First-principles data

| formula | space group | method | mixing energy relative to La₂Ni₃PtGe₄ and La₂Ni₃PtSi₄ in the P4̄m2 structure [meV per atom] |
|---|---|---|---|
| La2Ni3PtSi3Ge | P-4m2 | SevenNet-0 (machine-learned potential) | 1.621 |